| crystal | symmetry | method | lattice constant a [Å] | lattice constant c [Å] | density [g/cm³] | mean distance to the nearest neighbour [Å] | shortest distance from Si to its first shell of neighbours [Å] | longest distance from Si to its first shell of neighbours [Å] |
|---|---|---|---|---|---|---|---|---|
| Mg2GeSiO6 | R3 | PBEsol | 4.872 | 13.67 | 4.349 | 1.859 | 1.784 | 1.850 |